Computed values

Compound & Space group & System & Method & Average volume per atom [Å^3/atom] \\
\hline
Cd$_{7}$STe$_{6}$ & R3m, #160 & under biaxial strain of -0.5% in the (0001) plane & PET-OMAD-S (machine-learned potential) & 33 \\
ZrV2Te4 & Cm & - & r2SCAN & 26 \\